DFT results

Task: estimate the r²SCAN+rVV10 result for Nb<sub>4</sub>Te<sub>5</sub>S<sub>3</sub> (space group Cm).
Answer: formation energy -0.82 eV/atom